Simulation summary

triclinic Ba4SnGe3O12 [P1] was studied in r2SCAN+D3(BJ)-ATM (remark: doubtful: it includes the strain energy of another functional's geometry), where its mixing enthalpy with respect to P212121 BaGeO3 and P212121 BaSnO3 equals 15.72 meV per atom.